First-principles data

B2 CsH, +2.25% shear strain between [110] and [001] by r2SCAN meta-GGA (remark: doubtful) → electron effective mass 0.39 electron masses
B2 N1 P1 (P-6m2) by DFT-LDA → electron effective mass 0.28 electron masses
TiSiC2 (P63mc), on the lattice of HfSiC2 by DFT (PBE) → electron effective mass 0.51 electron masses
anti-Ruddlesden–Popper Ca4As2O (I4/mmm), +1% uniaxial strain along [001] by PBE+D3 → electron effective mass 0.26 electron masses